We ran ωB97M-V//r2SCAN+rVV10 on the etch step (*Ge)2(*GeCl)SiCl + HCl(g) → (*Ge)2SiCl2 + *GeHCl (HCl breaking the Si-Ge dimer bond; Ge in place of three of the site's Si neighbours) on silicon (100)-(2×1) with a single chlorine on each dimer atom (in-plane supercell area: 1.18 nm2) (remark: not checked against measurements) and found that its E_ads of the reactant prior to reaction (more negative = stronger binding) is -0.17 eV and its reaction energy from the separated reactants to the product is 0.01 eV.
When an isolated pair of neutral Br and Y atoms (lowest electronic state found, head-on collision, by centre-of-mass energy) is calculated with scalar-relativistic MP2 (remark: not checked against measurements; less sure, as one determinant describes the pair poorly), the turning-point distance for a collision energy of 100 eV is 1.152 angstrom.
When hexagonal wurtzite GaN with a cation-site Zn fraction of 2.08% and an anion-site O fraction of 2.08% (zero pressure, one Ga47ZnN47O SQS) is calculated with HSE06 on r2SCAN+rVV10 geometries (remark: this method missed its lab check), the calculated band-gap energy (counting any defect levels) is 3.18 eV.
When gaseous MoI3 (name: molybdenum triiodide) is calculated with B2GP-PLYP-D3(BJ)//ωB97X-D3(BJ) (remark: not checked against measurements), the first adiabatic ionization energy is 7.92 eV and the adiabatic electron affinity E_ea is 2.81 eV.
We ran hybrid DFT (HSE06) on SnCuLu in #186 (r²SCAN geometry) and found that its resistivity–mean free path product for transport along a, constant-λ approximation is 47.2 ×10⁻¹⁶ Ω m², its ρλ along the c axis at constant λ is 112 ×10⁻¹⁶ Ω m² and its ρλ product (constant mean free path, from the direction-averaged conductivity) is 58.6 ×10⁻¹⁶ Ω m².
We ran hybrid DFT (HSE06) on an O vacancy near the interface of monoclinic HfO2(001) on amorphous SiO2 (6.2 Å into the amorphous SiO2 from interface 1, at a site bonded to 2 Si) (remark: one site in one model; includes a wider rearrangement of the stack; not converged with the cell's size; this method missed its lab check) and found that its height of the +2/0 charge-state transition level above the valence band maximum of monoclinic HfO2 is 3.73 eV, its (+2/0) CTL below the CBM of m-HfO2 is 1.96 eV, its (+2/0) charge transition level above the a-SiO2 VBM is 4.28 eV and its trap depth below the conduction band of amorphous SiO2, +2/0 transition is 3.19 eV.
We ran transition-state theory on r2SCAN+rVV10 on the reaction [C2H5O]* + Ru(EtCp)2 → EtCp* + [C2H5O]Ru(EtCp) (Ru(EtCp)2 = bis(ethylcyclopentadienyl)ruthenium) at a full inhibitor layer of ethanol (bound by EtOH + OH* → C2H5O* + H2O; 5.4 per nm²) on amorphous Al2O3 with 7.2 OH per 100 Å² of surface (1.11 nm² slab cell, gas phase at 10 Pa) (remark: not checked against measurements; from a constrained structure, not a true saddle; one patch of a glass that a learned potential made; the slab has a lower form; with estimated vibrations) and found that its log10 A (s⁻¹), reaction from the adsorbed state, 250 °C is 11.9 and its log10 of the forward rate constant from the adsorbed state (s⁻¹) at 250 °C is -35.1.
When the gas-phase dissociation Ni(N2)⁺ → Ni⁺ + N2 is calculated with ωB97M-V//ωB97X-D3(BJ) (remark: not checked against measurements; unsure, as CCSD(T) disagrees), the ΔE_diss(0 K) is 1.11 eV.
We ran RPBE on the N vacancy in osbornite (titanium nitride) (remark: not checked against measurements) and found that its relaxation volume is -0.3 Å^3, its dE_f/dε for biaxial strain in the (001) plane, tension positive is 7 meV/% and its formation energy change per unit tensile strain under [100] uniaxial stress is 3 meV/%.
We ran ωB97X-D3(BJ) on the initial complex of AlF3 with SiH2Cl2 on the gas-phase ligand-exchange pathway to AlHF2 + SiHCl2F (singlet state) and found that its ΔS(298 K, 1 bar) relative to separated reactants is -145.2 J/(mol K), its length of the extra aluminum-chlorine bond connecting the two reaction partners is 2.38 angstrom, its MBO of the extra Al–Cl bond between the two reactants is 0.49 and its sum of Hirshfeld atomic charges Σq over the fragment from reactant 1 is -0.26 e.
When polar orthorhombic (Pca21) ZrO2 with Sc on 3.12% of the cation sites and Cl on 1.56% of the anion sites (fully relaxed, one Zr31ScO63Cl special quasirandom structure (SQS), single-domain, x_1 along the long axis and x_3 along P, with P referenced to fluorite) is calculated with DFT-PBEsol (remark: not checked against measurements), the second-order elastic constant C44 is 79 GPa, the second-order elastic constant C55 is 82 GPa and the second-order elastic constant C66 is 117 GPa.
We ran DFT (r2SCAN) on an O atom (bonded to 3 Ga; 3.20 Å from the defect) at interstitial H (charge -1; as a hydroxyl; nearest metals Ga at 2.4 Å, Ga at 2.5 Å, Ga at 2.5 Å, Ga at 2.6 Å and Ga at 2.9 Å) in non-crystalline Ga2O3 (remark: such values missed their lab check; a learned potential made the glass; metals trap two of the electrons, and in HSE06 such forms are almost never as stable as charge +1) and found that its C_Q (e²qQ/h) of ¹⁷O is 6.95 MHz and its EFG asymmetry parameter η is 0.20.
We ran LAK on r2SCAN geometries on an In atom (bonded to 5 O; 3.62 Å from the defect) at interstitial H (charge +1; as a hydroxyl; nearest metals In at 2.7 Å, In at 2.7 Å, Ga at 2.9 Å, In at 3.6 Å and Ga at 4.0 Å) in a-InGaZnO4 at a low density of 5.53 g/cm³ (remark: such values missed their lab check, which had only other elements; a learned potential made the glass) and found that its ¹¹⁵In nuclear quadrupole coupling constant (C_Q) is 155 MHz.
When the reaction [C4H9O]* + Ru(tmm)(CO)3 → [C4H9O]Ru(tmm)(CO)2* + CO (Ru(tmm)(CO)3 = tricarbonyl(trimethylenemethane)ruthenium) at a full inhibitor layer of butanal (bound by butanal + H* → C4H9O*; 3.0 per nm²), less one molecule per cell, on hydroxylated m-ZrO2(-111) surface (4.5 bridging OH/nm²) (1.33 nm² periodic slab model) is calculated with HSE06-D3(BJ)//r2SCAN+rVV10 (remark: not checked against measurements; an unconfirmed saddle), the E_TS − E(separated reactants) is 1.04 eV and the activation barrier relative to the adsorbed state is 2.08 eV.
We ran ωB97M-V//PBE0-D3(BJ) on the gas-phase reaction Y(NEt2)3 + H2O → Y(NEt2)2(OH) + HNEt2 (remark: not checked against measurements) and found that its ΔH(298 K) of reaction is -67.4 kJ mol⁻¹, its Gibbs energy change on reaction at 298 K and 1 bar is -84 kJ mol⁻¹, its Gibbs energy change on reaction at 500 K and 1 bar is -97 kJ mol⁻¹ and its Gibbs energy change on reaction at 700 K and 1 bar is -110 kJ mol⁻¹.
We ran PBE0-D3(BJ)/SMD//B3LYP-D4 on the aqueous cleavage of the Si-Br bond of SiH2(SiH3)-Br (a cluster model of silicon after a halogen's etch) by water (helped by HF) (3 further explicit waters, etchant at 1 mol/L, associative path) (remark: this method missed its lab check; the change with temperature is unreliable; rough, as its top isn't a saddle) and found that its log10 of the pseudo-first-order Eyring rate constant per bond in s⁻¹ at 80 °C and 1 mol/L etchant is 6.8.
When the H3O⁺-assisted cleavage of the Si-N bond in SiH(NH2)2-NHSiH3 (a model cluster for hydrogen-rich silicon nitride or polysilazane) by aqueous HF (explicit solvation by 3 extra waters, 1 molar etchant in preassociated form, associative channel) is calculated with B3LYP-D4/C-PCM (remark: this method missed its lab check; probably overstates the barrier, as another protonated group would leave first; ωB97M-V's Si-N barriers are far below those from measured etch rates), the ΔG(lower → upper point) at T = 25 °C using the barrier-determining pair from ωB97M-V is 36.7 kJ mol⁻¹.
When the reaction Ga* + F* + HNMe2(g) → Ga(NMe2)* + HF(g) at a top Ga atom (originally bonded to 5 F) on GaF3(01-12) at its fivefold site (2.01 nm² cell) is calculated with rev-vdW-DF2//r2SCAN+rVV10 (remark: not checked against measurements; a state may be metastable; a structure isn't fully relaxed; its electronic state is in doubt), the ligand uptake energy (negative = exothermic) is 1.24 eV.
We ran HSE06+rVV10 on r2SCAN+rVV10 geometries on Mn adatom on a free-standing 1T-PtS2 monolayer containing a single top-layer S vacancy (at the site where it settles coming from above, 47 atoms per repeat unit of the sheet) and found that its highest occupied molecular orbital (HOMO) energy with respect to the vacuum on the atom's side of the sheet is -6.44 eV and its energy of the lowest unoccupied state referenced to the atom-side vacuum level is -4.57 eV.
When a W vacancy in a stack of orthorhombic Hf0.5Zr0.5O2 between W(001) electrodes (interface 1, first electrode layer from the oxide, 2 hafnium and 8 tungsten neighbours, N = 7.5×10¹³ cm⁻²) is calculated with LAK (remark: one site in one model; the defect moves or rebonds away from this site; far spins add noise; not checked against measurements), the formation energy at the electrode's Fermi level (against bcc W) is 0.66 eV.
When Si2H6 on Si-terminated CoSi2(111) is calculated with r2SCAN+rVV10//rev-vdW-DF2 (remark: the same calculation in rev-vdW-DF2 missed its lab check on binding energies; an adsorbed state has a lower form, perhaps behind a barrier), the ΔG_ads (harmonic approximation, 200 °C, 10 Pa) is 0.75 eV, the ΔG_ads (harmonic approximation, 300 °C, 10 Pa) is 0.96 eV and the ΔG_ads (harmonic approximation, 400 °C, 10 Pa) is 1.17 eV.
We ran rev-vdW-DF2 on the band of the O-H stretch of OH bonded to Si (one mode per cell) at the reacting site after the step O-HfCl3* + H2O → O-HfCl2(OH)* + HCl (earlier: HfCl4 binds at O-H and loses Cl as HCl) on (101)-oriented alpha-cristobalite SiO2 with 4.9 Q3 Si-OH surface sites per nm² (slab model with a cell area of 1.6 nm²) (remark: not checked against measurements; the product may have lower forms) and found that its infrared intensity I_⊥ (per cell, field perpendicular to the surface plane) is 6.1 km/mol.
When gaseous SOI2 (name: diiodooxosulfur) is calculated with ωB97X-D3(BJ), the S-O internuclear distance is 1.449 angstrom, the S–I distance (center to ligand) is 2.438 angstrom, the angle subtended at S by two I atoms is 98 deg and the I-S-O bond angle is 108 deg.
We ran DFT-PBEsol on the band of the bend of GeH bonded to three Ge (8 modes per cell) on Ge(100)-(2×1) with coadsorbed SH and H (one pair per dimer, all SH along one edge of the dimer row) (slab model with a cell area of 1.3 nm²) (remark: not checked against measurements) and found that its infrared intensity I_⊥ (per cell, field perpendicular to the surface plane) is 0.9 km/mol.